DFT results

Compound  Case  Method  Remark  Result
additional C atom in a-Ta$_{50}$Si$_{20}$N$_{30}$  single model cell, deepest site, distances to Ta of 2.16, 2.19, 2.21, 2.21, 2.26, 2.76 Å, excluding zero-point vibrations  r2SCAN meta-GGA  not checked against measurements; a cell of the glass isn't fully settled; a most stable site has a host atom moved to another place, and a lower one may have been missed; a learned potential made the glass  solution energy at the most stable site (per atom, from diamond) -0.66 eV
additional H atom in a-Ru$_{72}$B$_{28}$  one cell, most stable site, distances to neighboring Ru atoms 1.80, 1.91, 1.98 and 2.07 Å, without ZPE correction  PBEsol on rescaled r2SCAN geometries  the same calculation in r2SCAN missed its lab check on diffusion barriers; a learned potential made the glass  solution energy at the most stable site (per atom, from H2 gas) -0.30 eV
additional B atom in a-Ti$_{42}$Si$_{8}$N$_{50}$  in one cell, at the most stable site, with nearby atoms Si 1.91, Si 1.98, Ti 2.16, Ti 2.28, Ti 2.34, Ti 2.35 Å away, without zero-point energy  RPBE on rescaled r2SCAN geometries  not checked against measurements; a learned potential made the glass  solution energy at the most stable site (per atom, from α-rhombohedral B) -1.08 eV
an extra S atom in amorphous TiN  mean over cells, without zero-point energy  RPBE on rescaled r2SCAN geometries  not checked against measurements; a site's energy may be too low, if the glass itself settled; a most stable site has a host atom moved to another place, and a lower one may have been missed; a learned potential made the glass  solution energy at the most stable site (per atom, from triplet S2 gas) -2.44 eV
additional Ar atom in a-Ti$_{37}$Al$_{27}$C$_{36}$  in one cell, at the most stable site, with nearby atoms Al 2.62, Ti 2.66, Ti 2.72, Ti 2.80, C 2.81, C 2.97, C 2.97 Å away, without zero-point energy  r2SCAN meta-GGA  not checked against measurements; a site's energy may be too low, if the glass itself settled; a most stable site has a host atom moved to another place, and a lower one may have been missed; a learned potential made the glass  solution energy at the most stable site (per atom, from Ar gas) 3.30 eV
additional Cl atom in a-Ta$_{4}$N$_{5}$  mean across simulation boxes, uncorrected for zero-point motion  PBEsol on rescaled r2SCAN geometries  not checked against measurements; a most stable site has a host atom moved to another place, and a lower one may have been missed; a cell of the glass isn't fully settled; a learned potential made the glass  solution energy at the most stable site (per atom, from Cl2 gas) -1.30 eV
an extra S atom in amorphous Ti35Al15N50  mean over cells, without zero-point energy  PBEsol on rescaled r2SCAN geometries  not checked against measurements; a site's energy may be too low, if the glass itself settled; a most stable site has a host atom moved to another place, and a lower one may have been missed; the glass itself settled at a site, which makes this unsure; a learned potential made the glass  solution energy at the most stable site (per atom, from triplet S2 gas) -2.91 eV
additional O atom in a-Pd$_{80}$Si$_{20}$  mean across simulation boxes, uncorrected for zero-point motion  PBEsol on rescaled r2SCAN geometries  not checked against measurements; a learned potential made the glass  solution energy at the most stable site (per atom, from triplet O2 gas) -0.66 eV
additional S atom in a-MoN  one cell, most stable site, distances to neighboring Mo atoms 2.32, 2.48, 2.71 and 2.82 Å, without ZPE correction  RPBE on rescaled r2SCAN geometries  not checked against measurements; a most stable site has a host atom moved to another place, and a lower one may have been missed; a learned potential made the glass  solution energy at the most stable site (per atom, from triplet S2 gas) -0.64 eV
additional Cl atom in a-Ta$_{50}$N$_{32}$O$_{18}$  in one cell, at the most stable site, with nearby atoms Ta 2.56, Ta 2.58, O 2.78, O 2.90, O 2.91, Ta 3.13 Å away, without zero-point energy  PBEsol on rescaled r2SCAN geometries  not checked against measurements; a most stable site has a host atom moved to another place, and a lower one may have been missed; a learned potential made the glass  solution energy at the most stable site (per atom, from Cl2 gas) -1.75 eV
additional B atom in a-Ta$_{36}$Si$_{14}$N$_{50}$  mean across simulation boxes, uncorrected for zero-point motion  PBEsol on rescaled r2SCAN geometries  not checked against measurements; the glass itself settled at a site, which makes this unsure; a most stable site has a host atom moved to another place, and a lower one may have been missed; a learned potential made the glass  solution energy at the most stable site (per atom, from α-rhombohedral B) -0.52 eV
additional B atom in a-TaN  single model cell, deepest site, distances to Ta of 2.18, 2.21, 2.21, 2.25, 2.30, 2.37 Å, excluding zero-point vibrations  r2SCAN meta-GGA  not checked against measurements; a most stable site has a host atom moved to another place, and a lower one may have been missed; a learned potential made the glass  solution energy at the most stable site (per atom, from α-rhombohedral B) -0.72 eV
additional N atom in a-Ru$_{37}$Ta$_{37}$N$_{26}$  in one cell, at the most stable site, with nearby atoms Ta 1.97, Ta 2.02, Ta 2.04, Ru 2.24, Ru 2.27 Å away, without zero-point energy  r2SCAN meta-GGA  not checked against measurements; a learned potential made the glass  solution energy at the most stable site (per atom, from N2 gas) -1.05 eV
additional O atom in a-NbN  one cell, most stable site, distances to neighboring Nb atoms 2.09, 2.15, 2.25 and 2.39 Å, without ZPE correction  PBEsol on rescaled r2SCAN geometries  not checked against measurements; a most stable site has a host atom moved to another place, and a lower one may have been missed; a learned potential made the glass  solution energy at the most stable site (per atom, from triplet O2 gas) -3.74 eV
additional He atom in a-WN  mean across simulation boxes, uncorrected for zero-point motion  PBEsol on rescaled r2SCAN geometries  not checked against measurements; a learned potential made the glass  solution energy at the most stable site (per atom, from He gas) 0.72 eV